Simulation summary

C10H8Br2Cl2N2Pd [P-1], at 2 GPa | rVV10 (remark: doubtful) | mean electron effective mass: 4.87 electron masses
Na3MoO4 [I-42m] | DFT-PBEsol (remark: doubtful: the gap is so narrow that the bands may be inverted) | mean electron effective mass: 1.80 electron masses
RhTeCl [C2/m] | DFT (LDA) (remark: doubtful) | mean electron effective mass: 0.44 electron masses
CBr4 [I-42m] | DFT (r2SCAN) | mean electron effective mass: 1.57 electron masses
SnGeSSe [Pm], [100], [001] shear strain component = +0.75% | hybrid DFT (HSE06) | mean electron effective mass: 0.29 electron masses
SrMoS4 [I41/amd] | hybrid DFT (HSE06) | mean electron effective mass: 0.59 electron masses
AuScO2 [R-3m] | PBEsol+U | mean electron effective mass: 0.35 electron masses
Ga3AlBN5 [R3m] | DFT (r2SCAN) | mean electron effective mass: 0.25 electron masses